Calculated properties

Compound	Space group	System	Theory	Remark	Result
corundum-type Ga2O3	-	Na_{Ga}, in the q = -2 charge state	r2SCAN	-	off-centre shift of sodium relative to the lattice site 0.09 angstrom
Mo(110) with a terrace F coverage of 0.9 nm⁻²	-	etch step *MoF + *F → MoF2(g) (the Mo is an adatom, and takes F from the terrace), periodic surface cell, 1.12 nm² in area	transition-state theory on r2SCAN+rVV10	not checked against measurements; a higher saddle may lie on the way; the products lie above the transition state	log10 of the rate constant for crossing the barrier (in s⁻¹) at 25 °C 1.7; log10 of the rate constant for crossing the barrier (in s⁻¹) at 250 °C 6.5; log10 of the rate constant for crossing the barrier (in s⁻¹) at 600 °C 9.1
reaction Ni(iPr-dad)2(g) + AlI3(g) → NiAl(s) + 6 C2H2(g) + 4 HCN(g) + 13/2 H2(g) + 3 HI(g)	-	iPr-dad: 1,4-diisopropyl-1,4-diazabutadiene	r2SCAN+rVV10//rev-vdW-DF2	this method missed its lab check, putting depositions too far uphill	reaction energy (electronic) 27.42 eV; thermodynamic driving force as ΔG of reaction at 200 °C, each gas at 1 bar 12.21 eV; thermodynamic driving force as ΔG of reaction at 300 °C, each gas at 1 bar 9.60 eV; thermodynamic driving force as ΔG of reaction at 400 °C, each gas at 1 bar 6.97 eV
Pca2_1 HfO2 (001) slab in vacuum (6 cation layers)	-	bulk P ∥ c, 1×2 cell, 3 × [OH⁻(ads) on the +P face, H⁺(ads) on the −P face] per 52 Å² cell	one-shot HSE06 on r2SCAN+rVV10 orbitals and geometries	not checked against measurements	relative energy of the parent bulk polymorph, referenced to bulk monoclinic P21/c 71.9 meV per cation
amorphous In-Ga-Zn oxide (In:Ga:Zn = 1:3:6)	-	O atom (bonded to 1 Ga and 3 Zn; 2.95 Å from the defect) at interstitial H (charge -1; as a hydroxyl; nearest metals Zn at 2.4 Å, Zn at 2.4 Å, Zn at 2.6 Å, Ga at 2.7 Å and Ga at 2.8 Å)	LAK on r2SCAN geometries	such values missed their lab check; a learned potential made the glass; metals trap two of the electrons, and in HSE06 such forms are almost never as stable as charge +1; includes a lasting rearrangement of the glass	¹⁷O NMR quadrupolar coupling parameter C_Q 2.39 MHz
hafnon (HfSiO4)	-	V_{Hf}-P_{Si} pair, charge -1, C1 symmetry, local vibrational mode: the 2nd highest of 2 found about its light atoms, in a phonon gap	PBEsol at r2SCAN's lattice	its lab check passed, but had no case like this; further local modes may be missing; may lie within the host's longitudinal optical band	harmonic frequency 704 cm⁻¹
amorphous In-Ga-Zn oxide (In:Ga:Zn = 1:3:2)	-	Zn atom (bonded to 4 O; to 5 O without the defect; 2.56 Å from the defect) at an O vacancy holding one H (charge +1; as H on metal; the missing O was bonded to 2 In, 1 Ga and 1 Zn; nearest metals In at 2.1 Å, In at 2.2 Å, Ga at 2.2 Å, Zn at 2.6 Å and Zn at 3.6 Å)	r2SCAN	such values missed their lab check; a learned potential made the glass	⁶⁷Zn NQCC (C_Q) 17.7 MHz; asymmetry parameter of the nuclear quadrupole interaction 0.55
gas-phase dissociation Hf(OMe)4(NCMe) → Hf(OMe)4 + MeCN	-	NCMe: acetonitrile	r2SCAN-D4//ωB97X-D3(BJ)	not checked against measurements	bond dissociation energy at 0 K 0.32 eV
SiHF + Cl channel of gas-phase SiHFCl dissociation	-	-	r2SCAN-D4//ωB97X-D3(BJ)	not checked against measurements	bond dissociation energy at 0 K 3.75 eV
amorphous InGaZnO4 of low density (4.75 g/cm³)	-	O atom (bonded to 2 In and 1 Zn; to 3 In and 1 Zn without the defect; 3.51 Å from the defect) at an O vacancy (charge 0; the missing O was bonded to 2 In and 1 Zn; nearest metals In at 1.8 Å, Zn at 2.2 Å, In at 2.5 Å, Ga at 3.3 Å and In at 3.6 Å)	HSE06 on r2SCAN geometries	such values missed their lab check; a learned potential made the glass; includes a lasting rearrangement of the glass	¹⁷O NMR quadrupolar coupling parameter C_Q 4.00 MHz
La_Hf + V_O complex at the (100)-plane 180° domain wall in Pca2₁ orthorhombic HfO2	-	with the tetragonal pattern reversed and the polar layers in register, charge +1, defect at (0, 0, 0) and (0.25, -0.25, 0.25) of the non-polar parent's cell, 3-fold O site, one defect per 51 Å² of wall	PBEsol on r2SCAN+rVV10 geometries	not checked against measurements; the defect's form is only metastable; the wall slides freely from some places; uncorrected for its images' field, which can attract the wall	binding energy between defect and domain wall, Eb > 0 for attraction 1.363 eV
amorphous oxide of In and Ga in the atomic ratio 1:1	-	O atom (neighbours In at 2.16 Å (which has 6 O), In at 2.16 Å (6 O), In at 2.22 Å (5 O), In at 2.32 Å (4 O); 3.7 Å from the defect) at an O vacancy (charge 0; the missing O was bonded to 4 In; nearest metals In at 1.7 Å, In at 2.1 Å, In at 2.5 Å, In at 2.6 Å and Ga at 3.8 Å), 1 eV line broadening, absolute energy scale set by the measured peak of ZnO	r2SCAN with a full core hole	not checked against measurements; a learned potential made the glass; includes a lasting rearrangement of the glass	X-ray absorption cross-section σ at O K-edge peak 1 of 3 1.10 Mb; maximum cross-section σ_max of O K-edge absorption peak 2 of 3 0.89 Mb; O K-edge NEXAFS cross section at the 3rd of 3 maxima 0.51 Mb
HfCl4 on the bare InAs(110) surface	-	molecularly adsorbed at 0.64 per nm²	r2SCAN+rVV10	this method missed its lab check	adsorption energy (negative if bound) -1.25 eV
LuAgPb	P-62m	r2SCAN structure	r2SCAN + SOC + Boltzmann transport with a constant relaxation time	the same calculation in r2SCAN missed its lab check on Hall coefficients for a constant mean free path; so anisotropic that a polycrystal's value can lie far from the mean	weak-field ordinary Hall coefficient at 295 K with the magnetic field along the a axis -42.4 ×10⁻¹⁰ m³/C; low-field ordinary Hall coefficient RH at 295 K for B ∥ c 77.1 ×10⁻¹⁰ m³/C; orientation-averaged normal Hall coefficient at 295 K (low field, negative for n-type conduction) -2.61 ×10⁻¹⁰ m³/C
gas-phase reaction ZrH4 + NH3 → ZrH3(NH2) + H2	-	-	r2SCAN-D4//PBE0-D3(BJ)	not checked against measurements	ΔH_rxn at 298 K -136.6 kJ/mol
gas-phase ligand-exchange reaction MoOCl4 + AlH3 → MoH(O)Cl3 + AlH2Cl	-	-	ωB97X-D3(BJ)	-	Al-Cl bond length in the second product (bond formed by the reaction) 2.10 angstrom; Al–Cl Mayer bond order in the second product (new bond) 1.18; net charge on Al in the second product from Hirshfeld population analysis 0.52 e